DFT results

Q: What does HSE give for hydrogen at an interstitial site adjacent to hydrogen at an interstitial site in monoclinic HfO$_2$ (net spin 1 μB at charge -1 and 0 μB at charge -2, in a metastable form at charge -2) (remark: one charge is never the lowest (negative U); the pair isn't bound at some charges; such energies were too low in their lab check)?
A: The vertical photoionization energy for electron emission from charge state -2 is 4.42 eV.